First-principles data

Formula	Case	Theory	Remark	Result
otherwise hydrogen-covered germanium (001)-(2×1) surface	reaction F* + H* → HF(g) (recombinative desorption) at facing atoms of two dimer rows (Ge-F and Ge-H), 2.56 nm² surface cell	r²SCAN+rVV10	a state with two lone dangling bonds may have a lower, spin-polarized form	ZPE(separated products) − ZPE(initial state) -0.01 eV
non-crystalline Si$_2$N$_2$O with functional groups at areal densities of 1.7 nm⁻² (NH$_2$), 3.4 nm⁻² (OH) and 3.4 nm⁻² (NH)	etch step (*NH)(*O)SiF2 + HF(g) → (*NH)SiF3 + *OH (HF breaking the Si-O back bond; once the site has reacted with 1 HF), at the Si initially bonded to F at 1.58 and 1.60 Å, O at 1.62 Å and N at 1.68 Å, breaking its 1.62 Å bond, 1.18 nm² cell	r²SCAN+rVV10	its edge-sharing tetrahedra may be unusually reactive; one patch of a glass that a learned potential made; one site of one small amorphous model; the surface is metastable, as it has a lower form	zero-point term in the energy of reaction, referenced to the separated reactants 0.09 eV
glassy La$_2$O$_3$	reaction La-O + H2O → La-OH + H-O of one molecule with one La-O bond, one bond selected for low product energy, r = 2.39 Å, CN(attacked La) = 6 O, CN(leaving O) = 3 La, angles to the bond at the leaving atom 105° and 106°	r²SCAN+rVV10	a learned potential made the glass; other bonds change too; the molecule falls apart with no barrier; the attacked bond doesn't fully break	ZPE correction to the reaction energy (from the gas-phase molecule and pristine glass) 0.10 eV
glassy Al$_3$O$_3$N	reaction Al-O + HCl → Al-Cl + H-O of one molecule with one Al-O bond, attack at Al bearing 3 O and 1 N, one 1.72 Å bond chosen as representative, leaving O attached to 3 Al with its other bonds 109° and 144° from it	r²SCAN+rVV10	a learned potential made the glass; other bonds change too; the molecule falls apart with no barrier; the attacked bond doesn't fully break	ZPE correction to the reaction energy (from the gas-phase molecule and pristine glass) 0.19 eV
ScF3(100) at its fivefold site	ligand transfer F* + Al(C2H5)3 → C2H5* + AlF(C2H5)2, which hands C2H5 to a top Sc atom (originally bonded to 5 F), 1.62 nm² cell	r²SCAN+rVV10	the product has a lower form	zero-point energy correction to the reaction energy, from separated reactants to separated products -0.01 eV
amorphous InGaZnO$_4$ with 6.9 × 10¹⁴ OH groups/cm²	reaction O-H* + SnBr4 → O-SnBr3* + HBr (first ligand exchange), 1.16 nm² supercell	r²SCAN+rVV10	one patch of a glass that a learned potential made; other bonds change too	zero-point energy correction to the reaction energy (separated reactants to separated products) -0.13 eV
glassy Zn$_2$SiO$_4$	reaction Si-O + NH3 → Si-NH2 + H-O of one molecule with one Si-O bond, at one 1.63 Å bond chosen for a low-energy saddle point, where the Si under attack has 4 O neighbours and the leaving O has 1 Si and 2 Zn, its other bonds lying at 112° and 141° to this one	r²SCAN+rVV10	a learned potential made the glass; other bonds change too; the attacked bond doesn't fully break; includes a lasting rearrangement of the glass	ZPE correction to the reaction energy (from the gas-phase molecule and pristine glass) 0.13 eV
wurtzite-phase ZnO(0001) ALD starting surface with 5.6 bridging hydroxyls (OH) per nm²	reaction OH* + tBuOH → OtBu* + H2O (surface group's replacement), 1.08 nm² surface cell	r²SCAN+rVV10	the polar slab has an unscreened field; the product isn't quite the equation's	zero-point energy correction to the reaction energy from the separated reactants to the separated products -0.04 eV
mono-Cl-terminated Si(100)-(2×1) (one Cl bonded to each dimer atom)	etch step (*Si)2(*SiCl)CCl + Cl(g) → (*Si)(*SiCl)CCl2 + *Si• (Cl• breaking the C-Si back bond, from the C side; C in place of the reacting Si atom), 1.18 nm² surface cell	r²SCAN+rVV10	other bonds change too; without the halogen atom's spin-orbit coupling	zero-point correction to ΔE$_r$, infinitely separated reactants to product 0.04 eV
hydroxylated α-phase Al$_2$O$_3$(0001) at 15.3 bridging OH per nm²	reaction O-H* + (O)2Zr(C5H5)(NMe2)* → (O)3Zr(C5H5)* + HNMe2 (later ligand exchange; following O-H* + ZrCp(NMe2)3 → O-Zr(C5H5)(NMe2)2* + HNMe2 and then O-H* + O-Zr(C5H5)(NMe2)2* → (O)2Zr(C5H5)(NMe2)* + HNMe2; the grafted Zr is bonded to three O of the surface), 1.37 nm² supercell	r²SCAN+rVV10	the proton has already passed before the step; the starting fragment isn't quite the equation's	zero-point vibrational energy correction to the reaction energy with the products separated -0.08 eV
amorphous SiO$_2$ with a surface concentration of 1.4 free –OH sites/nm²	etch step (*O)2SiF2 + HF(g) → (*O)SiF3 + *OH (HF breaking the Si-O back bond, with a neighbouring group of the surface as the proton's relay; once the site has reacted with 1 HF), at the Si atom initially bonded to two F (1.58, 1.58 Å) and two O (1.59, 1.60 Å), 1.60 Å bond cleaved, 1.45 nm² surface cell	r²SCAN+rVV10	one patch of a glass that a learned potential made; one site of one small amorphous model; other bonds change too; the surface is metastable, as it has a lower form	zero-point term in the energy of reaction, referenced to the separated reactants 0.08 eV
amorphous HfSiO4	reaction Si-O + CH3OH → Si-OCH3 + H-O of one molecule with one Si-O bond, at one 1.63 Å bond picked as typical, with the attacked Si bonded to 4 O, and the leaving O to 1 Si and 1 Hf at an angle of 137° to the bond	r²SCAN+rVV10	a learned potential made the glass; other bonds change too; the attacked bond doesn't fully break	ZPE correction to the reaction energy (from the gas-phase molecule and pristine glass) 0.14 eV
bare GaN(10-10)	etch step CCl4(g) → CCl3 (on 2 Ga) + Cl (on 1 Ga), where the CCl3 is held only through its Cl, with no bond from its C to the surface (CCl4 breaking its C-Cl bond), 0.99 nm² cell	r²SCAN+rVV10	a far lower form of the product probably exists; the path was followed in a higher electronic state	zero-point term in the energy of reaction, referenced to the separated reactants -0.02 eV
a-Si$_3$N$_4$ (4.3 F nm⁻², 4.3 NH nm⁻²)	etch step (*N)2(*NH)SiF + HF(g) + H2O(g) → (*N)(*NH)SiF2 + *NH + H2O(g) (HF breaking the Si-N back bond (to *N), with H2O as the proton's relay), 1.16 nm² slab cell, reaction at the Si with starting bonds of 1.59 Å to F and 1.69, 1.80 and 1.84 Å to N, of which the 1.80 Å one is cleaved	r²SCAN+rVV10	a ligand bridges two atoms, which the equation doesn't show; its edge-sharing tetrahedra may be unusually reactive; one patch of a glass that a learned potential made; one site of one small amorphous model; the surface is metastable, as it has a lower form	zero-point energy correction to the reaction energy from separated reactants to separated products 0.16 eV